Simulation summary

gas-phase EI fragmentation pathway CH2SH + e⁻ → H2CS + H⁺ + 2e⁻, parent molecule: sulfanylmethyl radical by B2GP-PLYP-D3(BJ)//ωB97X-D3(BJ) (remark: not checked against measurements) → 0 K thermochemical threshold energy 15.39 eV